First-principles data

* the reactant complex of the gas-phase ligand exchange Nb(CH3)Cl4 + Al(CH3)3 → Nb(CH3)2Cl3 + Al(CH3)2Cl, singlet: ωB97X-D3(BJ) Nb-Cl internuclear distance for the bond broken in going from reactants to products 2.37 Å, MBO of the Nb–Cl bond that breaks in the reaction 0.93, Al-C internuclear distance for the bond broken in going from reactants to products 1.97 Å, MBO of the Al–C bond that breaks in the reaction 1.05, Nb–C distance (bond formed in the reaction) 3.99 Å, MBO(Nb–C) for the bond formed during the reaction 0.00